Simulation summary

Compound, Space group, System, Method, Remark, Result
Mo monomer on Ru(0001), -, unreacted with the surface, r2SCAN+rVV10, this method missed its lab check, "−E_ads, relative to the free atom (positive for stable adsorption) 5.05 eV"
bare W(110) surface relative to amorphous SiO2 with 4.1 OH nm⁻², -, "initial uptake of HfCl4 after the inhibitor benzenethiol (100 Pa; a layer with a one-molecule gap in each cell wherever it stays), precursor at 10 Pa", transition-state theory on r2SCAN+rVV10 (no better than guessing on published processes), "this method missed its lab check on sticking probabilities; first steps on ideal surfaces, not a film's selectivity; one patch of a glass that a learned potential made; the slab has a lower form; this approach missed its lab check on selectivity; uptake on W(110) may be too high", orders of magnitude by which uptake on W(110) is faster than on SiO2 at 150 °C 0.0; orders of magnitude by which uptake on W(110) is faster than on SiO2 at 250 °C 0.0; orders of magnitude by which uptake on W(110) is faster than on SiO2 at 350 °C 0.0
gas-phase dissociation Ir(MeCp)(C2H4) → Ir(C2H4) + MeCp, -, -, ωB97M-V//ωB97X-D3(BJ), not checked against measurements, bond dissociation energy D_0 3.89 eV
"MFM capacitor at 0 V (ferroelectric: tetragonal P4mm PbTiO3 (001), both electrodes: Pt (001))", -, "17 cation planes thick, ending in PbO, fcc Pt strained to fit the film, abrupt single-domain model, with Sr in place of all the outermost cations at its top interface", r2SCAN+rVV10, "not checked against measurements; carriers spilled into the film in r2SCAN+rVV10, so barriers and fields reflect a pinned band edge, not the interface; such voltages were far off in lab checks, mostly with the wrong sign", "built-in voltage V_bi (top minus bottom electron barrier, D = 0) -0.48 V"
the reaction Ti(CH3CH(CH3)OH)(NH)* → Ti(NH)* + CH3CH(CH3)OH* on N/Ti-terminated TiN(100), -, -, r2SCAN+rVV10//rev-vdW-DF2, this method puts whole depositions too far uphill, Δ_rE for separately adsorbed species 0.78 eV
monoclinic zirconium oxide, P2_1/c, "Si replacing Zr, charge +1, spin 1/2, about C1 symmetry, nucleus: O with 2 Zr at 2.08 to 2.12 Å and 1 O at 2.38 Å, with the most spin", DD-PBE0 on HSE06 geometries, -, isotropic ¹⁷O HFCC -40.4 MHz; anisotropic ¹⁷O hyperfine coupling constant b (A∥ = a + 2b) -119 MHz; electric quadrupole interaction constant eQV_zz/h of O-17 -13.2 MHz; N↑ − N↓ in the atom's Voronoi cell 0.793 electrons
"tetragonal P42/nmc phase of Hf0.5Zr0.5O2 with Al on 6.25% of the cation sublattice, 1.56% of O sites vacant for charge compensation and a further 3.12% vacant without compensation", -, "stress-free, one quasi-random Hf15Zr15Al2O61 cell", r2SCAN+rVV10, -, Al effective coordination number 4.0; average bond distance of Al to its bonded neighbors 1.822 Å; Hf effective coordination number 6.4; average bond distance of Hf to its bonded neighbors 2.125 Å; Zr effective coordination number 6.2; average bond distance of Zr to its bonded neighbors 2.150 Å
gaseous BiPh, -, name: phenylbismuth, ωB97X-D3(BJ), -, Bi–C interatomic distance (central atom to ligand) 2.211 Å
a-In–Ga–Zn–O with cation ratio In:Ga:Zn = 1:2:1, -, "Ga atom (bonded to 4 O at 1.80 to 1.93 Å), defect-free, quenched sample 2", LAK on r2SCAN geometries, such values missed their lab check; a learned potential made the glass, ⁷¹Ga quadrupolar coupling constant C_Q 20.3 MHz
amorphous Ga2O3, -, "Ga atom (bonded to 6 O at 1.90 to 2.20 Å), defect-free, quenched sample 4", r2SCAN with semicore states, such values missed their lab check; a learned potential made the glass, ⁷¹Ga quadrupolar coupling constant C_Q -19.1 MHz
elementary step cyclo[C(CHCH3)CHCHCHCHCH]* → cyclo[C(CHCH2)CHCHCHCHCH]* + H* on the Mo(110) surface, -, -, r2SCAN+rVV10//rev-vdW-DF2, not checked against measurements, Δ_rE for separately adsorbed species -0.75 eV
GaN (space group P6_3mc) doped with 9.2×10²⁰ cm⁻³ of Mg replacing 2.08% of the Ga atoms, -, "periodic array of neutral dopants, at the undoped r2SCAN lattice, no spin-orbit coupling", HSE06 on r2SCAN geometries, not checked against measurements, impurity scattering potential for holes (rms matrix element times cell volume) at q = 0.61 Å⁻¹ and 0.17 eV from the valence band edge 32 eV Å³
two-atom system of uncharged He and Tc in free space, -, "lowest electronic state found, spin-unrestricted", scalar-relativistic r2SCAN, -, expectation value of S² at a separation of 0.3 Å 3.75; expectation value of S² at a separation of 0.35 Å 3.75; expectation value of S² at a separation of 0.4 Å 3.75; expectation value of S² at a separation of 0.45 Å 3.75; expectation value of S² at a separation of 0.5 Å 3.75; expectation value of S² at a separation of 0.6 Å 3.76
"ZrO2:Ce (P21/c monoclinic, Ce on 12.5% of cation sites) with the dopants filling neighbouring cation layers in turn, the layers normal to the b axis of the polar phase", -, "stress-free, Zr28Ce4O64 cell", r2SCAN+rVV10, -, density ρ 5.992 g/cm3; effective infrared-active mode frequency 330 cm⁻¹
amorphous InZnO_x (In/Zn = 1/3), -, "Zn atom (bonded to 4 O; 2.76 Å from the defect) at an O vacancy (charge +2; the missing O was bonded to 2 In and 1 Zn; nearest metals In at 2.3 Å, Zn at 2.3 Å, In at 2.7 Å, Zn at 2.8 Å and Zn at 2.9 Å)", LAK on r2SCAN geometries, such values missed their lab check; a learned potential made the glass, zinc-67 quadrupolar coupling C_Q 18.2 MHz
low-density amorphous InGaZnO4 (5.24 g/cm³), -, "Zn atom (bonded to 4 O; 3.29 Å from the defect) at interstitial H (charge +1; as a hydroxyl; nearest metals Zn at 2.4 Å, In at 2.6 Å, Zn at 2.6 Å, Zn at 2.8 Å and In at 2.9 Å)", r2SCAN meta-GGA, such values missed their lab check; a learned potential made the glass, zinc-67 quadrupolar coupling C_Q 20.7 MHz; η_Q 0.22
the reaction MoF* → Mo* + F* on Si-terminated tetragonal MoSi2(112), -, -, RPBE//rev-vdW-DF2, this method puts whole depositions too far uphill, Δ_rE for separately adsorbed species 0.11 eV
SiClI3(a) → SiClI2(a) + I(a) on the Si-terminated (111) face of NiSi2, -, -, RPBE//rev-vdW-DF2, not checked against measurements, Δ_rE for separately adsorbed species -1.14 eV
W (wolfram), Im-3m, O interstitial at the (112) CTB, RPBE on r2SCAN geometries, not checked against measurements; may not be converged with the cell's size, "segregation energy for the most stable site in the planar fault, with negative values meaning binding -1.551 eV"
gaseous NbCl4(OSiMe3), -, -, PBE0-D3(BJ), -, molecular dipole moment 4.84 D; HOMO eigenvalue -8.41 eV; calculated E_gap (HOMO-LUMO) 4.67 eV; ZPE 317.0 kJ/mol; S° at T = 298 K 558 J/(mol K); harmonic wavenumber of the strongest infrared band 966 cm⁻¹
Br-exchanged Si(111):H (one H per top Si atom) with 5.2 H per nm² converted to Br, -, "reaction H(surface) + HBr(g) → Br(surface) + H2(g), 1.15 nm² cell", RPBE//r2SCAN+rVV10, r2SCAN+rVV10 missed its lab check on metals, "integral reaction energy at this coverage, averaged from zero coverage -0.57 eV; coverage-averaged reaction energy, 2.6 nm⁻² → this coverage -0.45 eV"
α-Al2O3(0001) (initially bare) at a coverage of 2.9 HBr/nm², -, "removal of one surface atom as H2O(g), 1.37 nm² cell", RPBE//r2SCAN+rVV10, not checked against measurements; an upper bound, "minimum removal energy over the sites sampled, any ligands coming from the surface 1.65 eV"
diamond-cubic germanium, -, "C substitutional, neutral", r2SCAN meta-GGA, -, distance of the carbon atom from its nominal lattice position 0.01 Å
wurtzite gallium(III) nitride, -, "As-vacancy pair (As_N–Vac_N), charge 0, spin 1/2, about Cs symmetry, nucleus: Ga with 2 N at 1.96 to 1.97 Å, 1 As at 2.31 Å and 1 Ga at 2.61 Å, 3.15 Å from the atom with the most spin", DD-PBE0 on HSE06 geometries, the isotropic part lacks core polarization, Fermi contact term for ⁶⁹Ga 1045 MHz; anisotropic part (A∥ − a_iso)/2 of the ⁶⁹Ga hyperfine interaction 32.9 MHz